Simulation summary

r²SCAN+rVV10 run on α-AlF3(01-12) decorated with a single added AlF3 unit, ligand transfer F* + B(CH3)3 → CH3* + BF(CH3)2, which hands CH3 to the added Al atom (originally bonded to 5 F), 1.92 nm² cell (remark: the product has a lower form) finished: length of the new C-Al bond in the product = 1.91 Å
r²SCAN+rVV10 run on (110) face of molybdenum with 0.5 monolayer of atomic oxygen in a (2×1) superstructure on threefold-coordinated hollow sites, reaction TiCl4 → TiCl3* + Cl* (dissociative adsorption), 1.12 nm² cell (remark: this method missed its lab check on barriers; a higher saddle may lie on the way; the saddle covers only a later part of the step; the saddle covers only part of the step) finished: reverse barrier = 0.44 eV
rev-vdW-DF2 run on a stack of α-In2Se3 (fourfold side up), α-In2Se3 (fourfold side down) and α-In2Se3 (fourfold side down) (bottom to top) in AcBbA CaAbC BcCaB stacking, sites lettered from the bottom, anions in capitals (remark: not checked against measurements; rough, as the gap is nearly or fully closed; sensitive to the choice of valence shells) finished: spacing between the facing atomic planes of layers 1 and 2 (from the bottom) = 3.022 Å, spacing between the facing atomic planes of layers 2 and 3 (from the bottom) = 3.044 Å
rev-vdW-DF2//r²SCAN+rVV10 run on fluorinated ZnO(10-10) in the wurtzite structure, 11.9×10¹⁴ F/cm², ligand transfer F* + B(OCH3)3 → OCH3* + BF(OCH3)2, which hands OCH3 to a top Zn atom (originally bonded to 4 F and 1 O), 1.34 nm² cell (remark: r2SCAN+rVV10 missed its lab check on barriers; a higher saddle may lie on the way; a lower path may exist; the surface is metastable, as it has a lower form) finished: activation barrier (from the adsorbed state) = 0.79 eV, overall barrier (largest rise from any state to a later one, desorption included) = 0.84 eV
HSE06 ΔSCF on r²SCAN+rVV10 geometries run on hydroxyl-covered monoclinic ZrO2(-111) with a bridging OH density of 4.5 × 10¹⁴ cm⁻², F atom (bonded to Cl) of intact adsorbed ClF3, coverage 0.75 per nm² (remark: not checked against measurements; at best metastable, as a reacted form is lower; less sure, as electrons probably drifted into a level that the hole pulls down) finished: core-level F 1s binding-energy shift (relative to F bonded to Cl in gaseous ClF3, 1.61 Å from its heavy neighbour) = -6.32 eV
r²SCAN molecular dynamics run on Si(100)-(2×1), with one F on each dimer atom, one impact of a neutral 25 eV Cl atom, incident along the normal, on a line that passes 1.31 Å from Si 2.5 Å below the top and 0.63 Å from Si 3.9 Å below the top, slab at 0 K, depths below the host's highest atom, negative above it (remark: one trajectory, not a mean) finished: kinetic energy of the projectile (at 0.8 fs) = 25.12 eV, kinetic energy of the projectile (at 6.2 fs) = 25.08 eV, kinetic energy of the projectile (at 11.6 fs) = 24.88 eV, kinetic energy of the projectile (at 17 fs) = 24.62 eV, kinetic energy of the projectile (at 22.4 fs) = 24.53 eV, kinetic energy of the projectile (at 27.9 fs) = 25.05 eV
rev-vdW-DF2//r²SCAN+rVV10 run on F-modified GaN(0001) surface (3 F per 4 top Ga) after exchanging 5.7 N per nm² for 3 F each, removal of one surface atom as GaF3(g), 1.05 nm² cell (remark: not checked against measurements; a rebuilt layer, which a real surface needn't reach; an upper bound; the polar slab has an unscreened field) finished: removal energy (at the easiest site found, with any ligands taken from the surface) = 1.51 eV
RPBE on r²SCAN geometries run on VN in P-6m2, dissolved Ga, rich limits set by the pure elements or spontaneous vacancies, ignoring other compounds (remark: the same calculation in r2SCAN missed its lab check; this route is in doubt) finished: equilibrium activation energy of diffusion by V vacancies, from its most stable site (V-rich) = 5.99 eV, equilibrium activation energy of diffusion by N vacancies, from its most stable site (V-rich) = 5.07 eV, equilibrium activation energy of diffusion by V vacancies, from its most stable site (N-rich) = 4.04 eV, equilibrium activation energy of diffusion by N vacancies, from its most stable site (N-rich) = 10.91 eV
HSE06 run on rutile TiO2 in P4_2/mnm, Ir substituting for Ti, charge +1, spin 1, about D2h symmetry, nucleus: O with 3 Ti at 1.94 to 1.98 Å, 4.57 Å from the atom with the most spin, mean of 8 alike finished: isotropic ¹⁷O hyperfine coupling a = -0.20 MHz, axial ¹⁷O hyperfine coupling b (A∥ = a + 2b) = -0.35 MHz, net spin on the atom (in its Voronoi cell) = 0.003 electrons, net p spin on the atom (in its PAW sphere) = 0.003 electrons
r²SCAN on HSE06 geometries run on monoclinic HfO2 in P21/c, Sn on Hf's site next to Y on Hf's site, charge 0, spin 1/2, about C1 symmetry, nucleus: Hf with 7 O at 2.03 to 2.20 Å, 2.2 Å from the atom with the most spin finished: net spin on the atom (in its Voronoi cell) = -0.006 electrons
RPBE ΔSCF on r²SCAN+rVV10 geometries run on Ru(0001), with a full layer of H in fcc hollows, C atom (in C8H23N2Si; bonded to 2 H, N and C; C-N 1.50 Å, C-C 1.51 Å; one of 2 alike) of reacted SiH2(NEt2)2 (turned into C8H23N2Si (with H from the slab, on Ru)), coverage 0.63 per nm² (remark: its lab check passed, but had no case like this; other products may be lower) finished: core-level C 1s binding energy (from the Fermi level, calibrated to one measured line) = 286.60 eV
PBEsol run on SiO2(101) (α-cristobalite, 4.9 single silanols/nm²), band of the O-H stretch of hydrogen-bonded OH bonded to Si (one mode per cell) at the reacting site before the step O-Ru(C5H5)* + H2O → O-Ru(OH)* + CpH (earlier: RuCp2 binds at O-H and loses Cp as CpH), 1.6 nm² cell (remark: not checked against measurements; rough, from few k-points) finished: infrared intensity (per cell, summed over both in-plane directions) = 1400 km/mol
r²SCAN+rVV10 run on clean β-Ga2O3(010), top Ga atom (originally bonded to 3 O) carrying 3 Cl and 1 NMe3 (the surface has 3 H on its O atoms), 1.37 nm² cell (remark: a state may be metastable; the surface is metastable, as it has a lower form) finished: Bader charge of the Ga atom = 1.85 e, total Bader charge of the ligands = -1.72 e, outward displacement of the Ga atom = 1.95 Å, length of the Ga atom's shortest bond to the surface = 1.83 Å, number of the Ga atom's remaining bonds to the surface = 2
rev-vdW-DF2 run on Rh substituting for one Ti atom 4.6 Å beneath the Si/Ti-terminated (131) surface of C54 TiSi2, axes a < b < c (remark: this method missed its lab check on pure metals) finished: substitution energy (Rh taken from solid Rh, Ti returned to solid Ti) = 0.41 eV
PBEsol + Landauer transport run on W at the (221)[1-10] Σ9 STGB of fcc Rh, substituting for Rh, 1.15 solute atoms per nm² (remark: the same calculation in r2SCAN missed its lab check on pure metals' clean boundaries; may not be converged) finished: specific resistance added to the clean boundary's = 0.047 fΩ m², specific resistance = 0.454 fΩ m², mean electron reflection probability = 50.5 %, Landauer conductance per area = 1.112 ×10¹⁵ S/m²
PBEsol run on MgO, Mn at an interstitial site, in the lowest form on its migration path (remark: a rival form or path lies close; not checked against measurements) finished: relaxation volume (charge +2, Fermi level at the valence band top) = 27.9 Å³, relaxation volume (charge +2, Fermi level at the conduction band bottom) = 47.4 Å³